Task: estimate the RPBE//rev-vdW-DF2 result for the dissociation of adsorbed CCHCHCHCO into adsorbed CCHCHCHC and O on Ir(100).
Answer: activation barrier relative to the adsorbed reactant 0.71 eV

Task: estimate the LC-ωPBE-D3(BJ)/SMD//B3LYP-D4 with no outer waters and a literature proton hydration energy result for the acid dissociation [Au(C₂H₄NO₂)(H₂O)] ⇌ [Au(C₂H₄NO₂)(OH)]⁻ + H⁺ in water (ligand, in any protonation state: glycinate) (remark: the same calculation in ωB97M-V/SMD missed its lab check; the method's mean absolute error on like measurements is 4.1 log units).
Answer: pKa (25 °C) 7.1

Task: estimate the r2SCAN on HSE06 geometries result for a Sc–Ca defect pair (Sc_{Ga}–Ca_{Ga}) in GaN (charge 0, spin 1/2, about C1 symmetry, nucleus: N with 3 Ga at 1.96 to 1.99 Å and 1 Ca at 2.25 Å, with the most spin) (remark: in a test radical the isotropic part was over 25% off the all-electron value).
Answer: isotropic hyperfine parameter A_iso of ¹⁴N 44.0 MHz and dipolar hyperfine coupling T of ¹⁴N (A∥ = A_iso + 2T) 30.9 MHz

Q: What does r2SCAN+rVV10//rev-vdW-DF2 give for the reaction Ru(CH2CHCHCH2)(PhEt)* → Ru(cyclo[C(CH2CH2)CHCHCHCHCH])(CH2CHCHCH2)* + H* on Ru(10-15) precovered with 5.9 NH per nm² (1.69 nm² cell, PhEt: ethylbenzene) (remark: the same calculation in rev-vdW-DF2 missed its lab check on clean surfaces' barriers; the barrier may be far too high, as the path may not begin at the reactant's lowest pose; the layer rearranges into a higher form than its reference, and a lower one may exist; the search may have missed a lower arrangement of the layer)?
A: The energy of the activated complex relative to the reactant in the gas phase is -2.33 eV.

Task: estimate the PBEsol ΔSCF on HSE06 geometries result for an added S atom (bonded to 1 Ga at 2.28 Å and 1 In at 2.46 Å with an angle of 110°; 1.0 Å into the In0.5Ga0.5As from the interface) at an As dangling bond (backed by one As, one Ga and one In) with S in place of the As (charge -2; 1.0 Å into the In0.5Ga0.5As from the interface) in a stack of Al₂O₃/As-terminated In₀.₅Ga₀.₅As(001) (remark: atoms' shifts narrowly missed their lab check; one small model of the interface; the alloy is an ordered stand-in; includes a wider rearrangement of the stack).
Answer: S 2p3/2 BE referenced to the In₀.₅Ga₀.₅As VBM (calibrated to a single experimental peak) 160.57 eV

Task: estimate the transition-state theory with Eckart tunneling on ωB97M-V//ωB97X-D3(BJ) result for the bimolecular gas-phase exchange Mo(CH₂CHCH₂)₄ + BH₃ → MoH(CH₂CHCH₂)₃ + BH₂CH₂CHCH₂ (remark: not checked against measurements; the pair may be trapped as a complex).
Answer: log10 of the per-collision reaction probability at 100 °C in the high-pressure limit -10.9, log10 of the per-collision reaction probability at 200 °C in the high-pressure limit -9.5, log10 of the per-collision reaction probability at 300 °C in the high-pressure limit -8.5 and log10 of the per-collision reaction probability at 400 °C in the high-pressure limit -7.8

Task: estimate the PBEsol on HSE06 geometries result for a vacancy–Mg defect pair (V_{P}–Mg_{Ga}) in GaP (charge +1, spin 1/2, about C3v symmetry, nucleus: Ga with 3 P at 2.32 Å, with the most spin, mean of 3 alike) (remark: this charge is never the stable one).
Answer: Voronoi spin population of the atom 0.167 electrons

Task: estimate the ωB97M(2) with measured sublimation enthalpies and rev-vdW-DF2's formation energy of the solid result for the reaction Ni(iPr-amd)2(g) + Si2H6(g) → NiSi2(s) + 6 C2H2(g) + 4 HCN(g) + 12 H2(g) (iPr-amd: N,N'-diisopropylacetamidinate) (remark: the same calculation in ωB97M-V missed its lab check).
Answer: enthalpy of reaction at 298 K 19.90 eV

Task: estimate the ωB97X-D3(BJ) result for the gas-phase proton-transfer reaction W(NH₂)₃Br₂ + NH₃ → W(NH₂)₄Br + HBr.
Answer: r_W–N (new bond in product 1) 1.95 Å, Mayer bond order of the new W-N bond in the first product 1.20, Hirshfeld charge of W in the first product 0.62 e, new H–Br bond length in the second product 1.42 Å and Mayer bond order of the new H-Br bond in the second product 0.99

Task: estimate the PBEsol on HSE06 geometries result for a vacancy–Y defect pair (V_{Al}–Y_{Al}) in AlN (charge 0, spin 3/2, about Cs symmetry, nucleus: Al with 4 N at 1.87 to 1.88 Å, 1.88 Å from the atom with the most spin, mean of 2 alike) (remark: the isotropic part lacks core polarization).
Answer: ²⁷Al isotropic hyperfine coupling constant -7.92 MHz and ²⁷Al dipolar hyperfine coupling b (A∥ = a_iso + 2b) 0.35 MHz

Q: What does PW6B95-D3(BJ)//ωB97X-D3(BJ) give for the gas-phase ligand metathesis V(N(CH₃)₂)4 + AlH₃ → VH(N(CH₃)₂)3 + AlH₂(N(CH₃)₂) (remark: not checked against measurements)?
A: The relative enthalpy of the transition state at 298 K, doublet path, step 1/2, versus separated reactants is -21.2 kJ mol⁻¹.

Q: What does harmonic transition-state theory on rev-vdW-DF2 give for the reaction cod* → cyclo[CCH2CH2CHCHCH2CH2CH]* + H* on Rh(100) (cod: 1,5-cyclooctadiene) (remark: this method missed its lab check on barriers)?
A: The log10(kf/s⁻¹) at 200 °C is 10.5, the log10(kf/s⁻¹) at 300 °C is 10.9, the log10(kf/s⁻¹) at 400 °C is 11.1, the log10 kb (s⁻¹ per site, unit coverages) at 300 °C is 6.5 and the log10 of the reaction probability per gas-surface collision at 300 °C is 0.0.